Simulation summary

compound & symmetry & system & theory & remark & result \\
\hline
Sc₃FeRh₂ & P4/mmm & - & HSE03 & doubtful & C44 23.98 GPa; Hill-averaged Poisson ratio 0.392; polycrystalline longitudinal elastic wave velocity vl 4.771 km/s; aggregate shear-wave velocity VS 2.015 km/s; Debye temperature from elastic wave velocities 264.3 K \\
Ca₂AuBi & Fm3̄m & -1.5% isotropic strain within the (001) plane & revTPSS & - & calculated electronic band gap 0.00 eV \\
Cd3ZnSTe3 & P3m1 & - & DFT-PBEsol & doubtful: the gap is so narrow that the bands may be inverted & electron effective mass 0.06 m_e \\
HfPtHg & P2₁/m & - & DFT-HSE06 & - & V/N 18.8 Å3/atom \\
LiBa₄AgC₂O₁₀ & I4̄2m & - & DFT-r2SCAN & - & mass density 5.396 g/cc; nearest-neighbor distance averaged over all atoms 1.852 Å; lattice constant a 5.846 Å; c-axis lattice parameter 15.28 Å; ⟨d⟩ from the Ag site to its 4 NNs 1.996 Å \\
Pt₂Ag₅ & C2/m & - & OFR2 & doubtful: it includes the strain energy of another functional's geometry & formation energy from the elements 0.00 eV/atom \\
Ag₃Pd & I4/mmm & - & PET-OMat-S (machine-learned potential) & - & formation energy from the elements -0.07 eV/atom \\
RbLiGeF₆ & P312 & - & DFT (LDA) & doubtful & harmonic mean of the directional hole effective masses 7.894 m_e \\
SrHSBr & P6₃mc & - & MN15 & - & calculated electronic band gap 6.08 eV \\
Na2CdSnCl6 & R3 & - & DFT-PBEsol & - & C13 23.27 GPa; C33 37.97 GPa; C44 11.78 GPa; Hill-averaged Poisson ratio 0.352; polycrystalline longitudinal elastic wave velocity vl 3.616 km/s; aggregate shear-wave velocity VS 1.726 km/s \\
MnNi₂Al₃ & P4/mmm & - & SOGGA & - & net spin moment 0.34 Bohr magnetons per atom \\
TaNiCo & P6₃/mmc & - & DFT-r2SCAN & - & formation energy from the elements -0.11 eV/atom \\
MoCo₄Al₃ & P4/mmm & - & DFT-PBEsol & - & mean density of states in a window of roughly ±0.2 eV centred on EF 0.466 states/eV per atom; spin polarization near the Fermi level 68.90 %; isotropic shear modulus μ (Hill approximation) 103.0 GPa; aggregate Young's modulus Y (VRH) 264.7 GPa; C11 366.1 GPa; C12 87.98 GPa \\
CaZn₄Se₄Te & Imm2 & strained +4.5% in shear between [100] and [010] & DD-r²SCANH+SOC & - & calculated lowest direct bandgap 2.243 eV \\
Sr₂RuGaN & P4/mmm & - & DFT-PBEsol & - & incompressibility 73 GPa \\
ordered K₀.₅Na₀.₅NbO₃ & Pm & biaxially strained by -2.25% in the (001) plane, cell otherwise fixed & DFT-r2SCAN & without LO-TO splitting & maximum zone-center phonon frequency (no LO-TO splitting) 904 cm-1 \\